Computed values

At the CCSD(T)//ωB97X-D3(BJ) level, the gas-phase dissociative electron attachment e⁻ + InMe3(OMe2) → InMe3⁻ + Me2O (remark: not checked against measurements) shows a thermochemical onset at 0 K of 0.30 eV.
At the collision-limit rate theory on ωB97M-V//ωB97X-D3(BJ) level, the protolytic elimination of HCl from MoO(NH2)Cl3 + NH3 to form MoO(NH2)2Cl2 in the gas phase (remark: this method missed its lab check on rates; no saddle was found, and the real rate may be far lower; a second search found a slower path, over a saddle) shows a log₁₀ of the upper-bound fraction of reactive collisions at 100 °C (infinite-pressure limit) of -2.9, a log₁₀ of the upper-bound fraction of reactive collisions at 200 °C (infinite-pressure limit) of -2.5, a log₁₀ of the upper-bound fraction of reactive collisions at 300 °C (infinite-pressure limit) of -2.2 and a log₁₀ of the upper-bound fraction of reactive collisions at 400 °C (infinite-pressure limit) of -2.0.